According to GGA-PBE, La2O6PbTi [#148] (under 3 GPa pressure) has a change in volume of -3.067 %.
At the PBE+D3(BJ) level, Nb3S7SeW [#156] (under 1.5 GPa pressure) shows a change in volume of -2.763 %.
At the GGA-PBEsol level, C2SiZr [#156] (under 6 GPa pressure) shows a change in volume of -3.322 %.
At the r²SCAN level, CN4Nb4Ti [#160] (under 7.5 GPa pressure) shows a change in volume of -2.297 %.
According to GGA-PBEsol, Li4NbO4 [#87] (under 16 GPa pressure) has a change in volume of -13.72 %.
At the GGA-PBE level, SnGe5Si2 [R3m] (at 3 GPa) shows a change in volume of -4.417 %.
According to GGA-PBE, TlGaBi2 [P4/mmm] (at 3 GPa) has a change in volume of -6.425 %.
At the r²SCAN level, Co7Ir3 [#156] (under 10 GPa pressure) shows a change in volume of -3.536 %.